{"compound": "polar Pca2₁ phase of HfO2 with 6.25 cat.% Ca and compensating vacancies on 3.12% of O sites", "system": "(111) film, εxx = εyy = +2%, single SQS cell (Hf30Ca2O62)", "method": "r2SCAN+rVV10", "unit-cell volume per cation site [Å3]": 34.17, "avg. polar displacement of anions vs. ideal fluorite lattice sites [angstrom]": 0.244, "in-plane film stress, averaged over the two in-plane directions (tensile > 0) [GPa]": 6.2}
{"compound": "polar orthorhombic (Pca21) ZrO2 with Al on 3.12% of the cation sites and F on 1.56% of the anion sites", "system": "stress-free, one quasi-random Zr31AlO63F cell, uniform polarization reversal with oxygen crossing the cation planes, through Pbcm", "method": "r2SCAN+rVV10", "V/N_cation at the transition state [Å3]": 32.91, "calculated VBM–CBM gap (at the transition state) [eV]": 4.49}
{"compound": "wurtzite Ga0.75Sc0.25N with Al on 8.33% of the cation sites", "system": "stress-free, one quasi-random Ga32Sc12Al4N48 cell", "method": "r2SCAN+rVV10", "unit-cell volume per cation site [Å3]": 23.83, "lattice parameter ratio c/a": 1.585, "mean u parameter": 0.3843}
{"compound": "polar Pca2₁ phase of HfO2 with 3.12 cat.% Ni and compensating vacancies on 1.56% of O sites", "system": "cell relaxed to zero stress, single Hf31NiO63 SQS, all units switched together through Pbcm, oxygen penetrating the cation planes", "method": "r2SCAN+rVV10", "V/N_cation at the transition state [Å3]": 32.39, "calculated VBM–CBM gap (at the transition state) [eV]": 2.42}